Calculated properties

Calculations on the (1 0 0) surface of Pt$_4$Sn intermetallic [I4/m, No. 87] (t$_{film}$ = 9.4 Å) with HSE06 hybrid DFT (remark: doubtful: it includes the strain energy of another functional's geometry) yield an E$_{surf}$ of 1.56 J/m^2.
With HSE06 hybrid DFT, we obtain for the (0001) surface of scandium aluminum silicide ScAl$_2$Si$_2$ [P$\bar{3}$m1, No. 164] (t$_{film}$ = 12.3 Å) (remark: doubtful: it includes the strain energy of another functional's geometry) an E$_{surf}$ of 1.00 J/m^2.
Calculations on the (1 1 0) surface of AuAgCu$_2$ intermetallic [Pmmm, No. 47] (t$_{film}$ = 4.4 Å) with HSE06 hybrid DFT (remark: doubtful: it includes the strain energy of another functional's geometry) yield an E$_{surf}$ of 0.96 J/m^2.
With DFT (PBEsol), we obtain for an ordered Hf$_{0.25}$Ti$_{1.75}$N(0 1 0) slab [Imm2, No. 44] (t$_{film}$ = 3.5 Å) an E$_{surf}$ of 2.51 J/m^2.
Calculations on the (100) surface of CaCo2SiP [I4mm] (3.8 Å film) with HSE06 hybrid DFT (remark: doubtful: it includes the strain energy of another functional's geometry) yield an E$_{surf}$ of 1.77 J/m^2.
With DFT (PBEsol), we obtain for the (010) surface of Cd3Se2Te [Cc] (7.6 Å film) an E$_{surf}$ of 0.27 J/m^2.
Calculations on a CrGeO$_4$(1 1 0) slab [I4$_1$md, No. 109] (t$_{film}$ = 8.8 Å) with CHGNet 0.3.0 (machine-learned potential) yield an E$_{surf}$ of 0.69 J/m^2.
With DFT (PBEsol), we obtain for the (1 1 0) surface of manganese iron germanide MnFe$_2$Ge [F$\bar{4}$3m, No. 216] (t$_{film}$ = 4.0 Å) an E$_{surf}$ of 2.06 J/m^2.
With r²SCAN+SOC, we obtain for the (010) surface of RbGaP [C2/m] (7.9 Å film) an E$_{surf}$ of 0.40 J/m^2.
Calculations on the (1 0 0) surface of Au$_2$SnBi intermetallic [Pmmn, No. 59] (t$_{film}$ = 4.4 Å) with HSE06 hybrid DFT (remark: doubtful: it includes the strain energy of another functional's geometry) yield an E$_{surf}$ of 0.53 J/m^2.
With r2SCAN meta-GGA, we obtain for the (1 0 0) surface of Ti$_2$Pd$_2$Ag intermetallic [P4/mbm, No. 127] (t$_{film}$ = 3.7 Å) an E$_{surf}$ of 1.72 J/m^2.
With N12, we obtain for the (11-20) surface of KIBr2 [R-3m] (7.9 Å film) (remark: doubtful: it includes the strain energy of another functional's geometry) an E$_{surf}$ of 0.05 J/m^2.
With HSE06 hybrid DFT, we obtain for the (0 1 0) surface of La$_2$Ni$_2$Ga intermetallic [C2/c, No. 15] (t$_{film}$ = 11.0 Å) (remark: doubtful: it includes the strain energy of another functional's geometry) an E$_{surf}$ of 1.12 J/m^2.
With BEEF-vdW, we obtain for the (0 0 1) surface of Cu$_2$In intermetallic [Cmcm, No. 63] (t$_{film}$ = 10.7 Å) (remark: doubtful: it includes the strain energy of another functional's geometry) an E$_{surf}$ of 0.70 J/m^2.
With vdW-DF2, we obtain for a rhombohedral barium bismuth oxide(11$\bar{2}$0) slab [R$\bar{3}$, No. 148] (t$_{film}$ = 9.3 Å) (remark: doubtful: it includes the strain energy of another functional's geometry) an E$_{surf}$ of 0.68 J/m^2.
With r2SCAN meta-GGA, we obtain for the (1 1 0) surface of indium nickel antimonide InNiSb [F$\bar{4}$3m, No. 216] (t$_{film}$ = 4.4 Å) an E$_{surf}$ of 0.75 J/m^2.
Calculations on the (110) surface of PtZnIn [F-43m] (10.9 Å film) with DFT (PBEsol) yield an E$_{surf}$ of 1.03 J/m^2.
Calculations on the (1 1 0) surface of magnesium nickel hydride MgNi$_2$H$_3$ [Cmce, No. 64] (t$_{film}$ = 6.0 Å) with DFT (PBEsol) yield an E$_{surf}$ of 1.24 J/m^2.
Calculations on the (1 0 0) surface of NbW$_4$ intermetallic [C2/m, No. 12] (t$_{film}$ = 13.0 Å) with r2SCAN meta-GGA yield an E$_{surf}$ of 3.75 J/m^2.
With DFT (PBEsol), we obtain for the (0 0 1) surface of titanium aluminum oxide Ti$_2$AlO$_5$ [Cmcm, No. 63] (t$_{film}$ = 4.8 Å) an E$_{surf}$ of 1.55 J/m^2.
Calculations on the (010) surface of K2Cd3SnP4 [Cm] (8.6 Å film) with DFT (PBEsol) yield an E$_{surf}$ of 0.51 J/m^2.
Calculations on a Sr$_2$CuO$_2$ClI(1 0 0) slab [I4mm, No. 107] (t$_{film}$ = 9.9 Å) with DFT (PBEsol) yield an E$_{surf}$ of 0.82 J/m^2.
Calculations on a RuSbAs(0 1 0) slab [P2$_1$/c, No. 14] (t$_{film}$ = 12.8 Å) with DFT-LDA (remark: doubtful: it includes the strain energy of another functional's geometry) yield an E$_{surf}$ of 1.56 J/m^2.
Calculations on the (1 0 0) surface of yttrium manganese iron silicide YMnFeSi$_2$ [I$\bar{4}$m2, No. 119] (t$_{film}$ = 3.8 Å) with PET-OMat-S (machine-learned potential) yield an E$_{surf}$ of 1.85 J/m^2.